## PdV3O9 in C2/c
r2SCAN results
nearest neighbours (V–O): 1.63 Å
nearest neighbours (Pd–O): 1.99 Å

## ZrNbNiSi2 in C2/m
r2SCAN results
nearest neighbours (Ni–Si): 2.25 Å
nearest neighbours (Nb–Si): 2.63 Å
nearest neighbours (Zr–Si): 2.74 Å